DFT results

| Crystal | System | Theory | Remark | Mean bond length from W to F [Å] | Mean bond length from W to hydroxide [Å] | Mean bond length from W to water [Å] | Number of hydrogen bonds donated to the outer waters | Number of hydrogen bonds accepted from the outer waters |
|---|---|---|---|---|---|---|---|---|
| [WF₃(OH)₂(H₂O)]⁻(aq) | geometry: octahedral, multiplicity: 3 | B3LYP-D4/C-PCM with 12 explicit outer waters | a species may have a lower form | 2.023 | 1.978 | 2.155 | 3 | 6 |